Calculated properties

| formula | symmetry | method | spectral position of the reflectivity minimum [nm] | reflectance at the dip minimum [%] |
|---|---|---|---|---|
| Pu₂AsS | R3̄m | r2SCAN meta-GGA | 600 | 31 |
| Ga₄Ir₃ | R3̄m | r2SCAN meta-GGA | 650 | 45 |
| BaAgO2 | P4/mmm | r2SCAN meta-GGA | 480 | 9 |
| Zn₄CuY₅ | P4/mmm | r2SCAN meta-GGA | 400 | 44 |
| Hf₄C₂Bi | R3̄m | r2SCAN meta-GGA | 430 | 32 |
| InAuAg₂Ca₄ | R3̄m | r2SCAN meta-GGA | 520 | 33 |
| Ir₂Hf | I4₁/amd | r2SCAN meta-GGA | 490 | 49 |
| Al₃FeSi₂ | I4cm | r2SCAN meta-GGA | 510 | 50 |
| L12 Pt₃Y | - | r2SCAN meta-GGA | 720 | 45 |
| pyrite IrO₂ | - | r2SCAN meta-GGA | 500 | 15 |
| In₄NiLa | Pmma | r2SCAN meta-GGA | 460 | 57 |
| WTi₂C₃ | C2/m | r2SCAN meta-GGA | 520 | 37 |